DFT results

Compound  Case  Functional  Remark  Result
NH₃ adsorbed on clean tetragonal W₂N(001) (β-Mo₂N type)  molecular adsorption, coverage 0.68 nm⁻²  r2SCAN+rVV10  the surface is metastable, as it has a lower form  deformation energy of the surface 0.10 eV; deformation energy of the adsorbate 0.01 eV; interaction energy of the deformed adsorbate and surface -1.67 eV; nonlocal dispersion term of the adsorption energy -0.19 eV; zero-point energy change on adsorption 0.11 eV; highest harmonic wavenumber of the adsorbate 3533 cm-1
SiMe2(NMe2)2 adsorbed on amorphous Si2N2O with 1.7 NH2, 3.4 OH and 3.4 NH per nm²  molecular adsorption, coverage 0.85 nm⁻²  r2SCAN+rVV10  one small patch, and a learned potential made the glass; the surface is metastable, as it has a lower form  deformation energy of the surface 0.15 eV; deformation energy of the adsorbate 0.08 eV; interaction energy of the deformed adsorbate and surface -1.12 eV; nonlocal dispersion term of the adsorption energy -0.51 eV
W(NtBu)2(NMe2)2 adsorbed on Si(100)-(2×1), with one Cl on each dimer atom  coverage 0.42 per nm², intact  r2SCAN+rVV10  the gap nearly closes, so it's sensitive to the cell and method  deformation energy of the surface 0.00 eV; deformation energy of the adsorbate 0.03 eV; interaction energy of the deformed adsorbate and surface -0.64 eV; nonlocal dispersion term of the adsorption energy -0.50 eV
B₂H₆ adsorbed on the fluorinated m-ZrO₂(1̄11) surface with a surface F density of 18.0 nm⁻²  molecular adsorption, coverage 0.75 nm⁻²  r2SCAN+rVV10  the surface is metastable, as it has a lower form  deformation energy of the surface 0.09 eV; deformation energy of the adsorbate 0.03 eV; interaction energy of the deformed adsorbate and surface -0.50 eV; nonlocal dispersion term of the adsorption energy -0.22 eV
atomic H adsorbed on α-cristobalite SiO2(101) with 2.4 OSiMe3 and 2.4 OH per nm²  θ = 0.61 nm⁻²  r2SCAN+rVV10  one of several forms of this termination; at best metastable, as a reacted form is lower in r2SCAN+rVV10  deformation energy of the surface 0.01 eV; interaction energy of the deformed adsorbate and surface -0.13 eV; nonlocal dispersion term of the adsorption energy -0.05 eV; zero-point energy change on adsorption 0.04 eV; highest harmonic wavenumber of the adsorbate 309 cm-1
MoO₂Cl₂* on rutile TiO₂(110) chlorinated with 2.6 on-top and 2.6 bridging Cl per nm²  molecular adsorption, coverage 0.87 nm⁻²  r2SCAN+rVV10  -  deformation energy of the surface 0.17 eV; deformation energy of the adsorbate 0.05 eV; interaction energy of the deformed adsorbate and surface -1.59 eV; nonlocal dispersion term of the adsorption energy -0.53 eV; zero-point energy change on adsorption 0.03 eV; highest harmonic wavenumber of the adsorbate 997 cm-1
OH(ads) on bare monoclinic-phase HfO₂(001)  molecular adsorption, coverage 0.95 nm⁻²  r2SCAN+rVV10  the surface is metastable, as it has a lower form; a bond of the surface opens  deformation energy of the surface 3.06 eV; deformation energy of the adsorbate 0.01 eV; interaction energy of the deformed adsorbate and surface -5.86 eV; nonlocal dispersion term of the adsorption energy -0.15 eV; zero-point energy change on adsorption 0.14 eV; highest harmonic wavenumber of the adsorbate 3798 cm-1
dicobalt hexacarbonyl tert-butylacetylene adsorbed on Ir(111), with a quarter layer of O in fcc hollows (2×2)  molecular adsorption, coverage 0.98 nm⁻²  r2SCAN+rVV10  at best metastable, as a reacted form is lower in r2SCAN+rVV10  deformation energy of the surface 0.34 eV; deformation energy of the adsorbate 1.77 eV; interaction energy of the deformed adsorbate and surface -3.60 eV; nonlocal dispersion term of the adsorption energy -1.33 eV
Hf(NEtMe)4 adsorbed on TiN(111), with a full layer of NH in the places of the next N  molecular adsorption, coverage 0.68 nm⁻²  r2SCAN+rVV10  an idealized termination  deformation energy of the surface 0.03 eV; deformation energy of the adsorbate 0.09 eV; interaction energy of the deformed adsorbate and surface -1.07 eV; nonlocal dispersion term of the adsorption energy -0.80 eV
HfCl4 adsorbed on hydroxylated α-Al2O3(0001), with 15.3 bridging OH per nm²  coverage 0.73 per nm², intact  r2SCAN+rVV10  -  deformation energy of the surface 1.79 eV; deformation energy of the adsorbate 3.52 eV; interaction energy of the deformed adsorbate and surface -7.97 eV; nonlocal dispersion term of the adsorption energy -0.61 eV; zero-point energy change on adsorption 0.02 eV; highest harmonic wavenumber of the adsorbate 308 cm-1
H(ads) on bare Pt(111), atomic adsorption  θ = 0.94 nm⁻²  r2SCAN+rVV10  the program warned about an electronic state  deformation energy of the surface 0.06 eV; interaction energy of the deformed adsorbate and surface -2.98 eV; nonlocal dispersion term of the adsorption energy -0.04 eV; zero-point energy change on adsorption 0.14 eV; highest harmonic wavenumber of the adsorbate 1060 cm-1
SiH₂I₂ on unpassivated, bare Cu(111)  molecular adsorption, coverage 1.14 nm⁻²  r2SCAN+rVV10  partly dissociated, with a bond stretched by over 18%; at best metastable, as a reacted form is lower in r2SCAN+rVV10  deformation energy of the surface 0.08 eV; deformation energy of the adsorbate 3.39 eV; interaction energy of the deformed adsorbate and surface -5.99 eV; nonlocal dispersion term of the adsorption energy -0.67 eV; zero-point energy change on adsorption -0.03 eV; highest harmonic wavenumber of the adsorbate 2189 cm-1
MoOCl₄ on a (2×2)-O overlayer at hcp hollows on Ru(0001), θ_O = 1/4 ML  molecular adsorption, coverage 0.99 nm⁻²  r2SCAN+rVV10  at best metastable, as a reacted form is lower in r2SCAN+rVV10  deformation energy of the surface 0.33 eV; deformation energy of the adsorbate 2.58 eV; interaction energy of the deformed adsorbate and surface -6.43 eV; nonlocal dispersion term of the adsorption energy -0.85 eV; zero-point energy change on adsorption 0.01 eV; highest harmonic wavenumber of the adsorbate 778 cm-1
dicobalt hexacarbonyl tert-butylacetylene adsorbed on bare bixbyite In2O3(111)  molecular adsorption, coverage 0.56 nm⁻²  r2SCAN+rVV10  at best metastable, as a reacted form is lower in r2SCAN+rVV10; a bond of the surface opens  deformation energy of the surface 2.31 eV; deformation energy of the adsorbate 2.57 eV; interaction energy of the deformed adsorbate and surface -6.65 eV; nonlocal dispersion term of the adsorption energy -0.89 eV
Si(nPr)(OMe)3 adsorbed on Mo(110), with half a layer of O in threefold hollows (2×1)  molecular adsorption, coverage 0.55 nm⁻²  r2SCAN+rVV10  -  deformation energy of the surface 0.13 eV; deformation energy of the adsorbate 0.32 eV; interaction energy of the deformed adsorbate and surface -2.24 eV; nonlocal dispersion term of the adsorption energy -0.90 eV
HF adsorbed on AlN(10-10), with one F on each top Al and one H on each top N  coverage 1.08 per nm², intact  r2SCAN+rVV10  -  deformation energy of the surface 0.06 eV; deformation energy of the adsorbate 0.01 eV; interaction energy of the deformed adsorbate and surface -0.63 eV; nonlocal dispersion term of the adsorption energy -0.08 eV; zero-point energy change on adsorption 0.07 eV; highest harmonic wavenumber of the adsorbate 3757 cm-1